[DFT-LDA] NiAl7 (Fm-3m, No. 225), substitutional Co impurity at the Ni site, sublattice concentration 1/4: substitution energy E_sub = 0.2 eV
[HSEsol] TaMo3Ge7Si (Pm), Hf substituting for Mo (next to 9 Ge), 1 in 6: electronic density of states near the Fermi level (within about 0.4 eV) = 0.264 states/eV per atom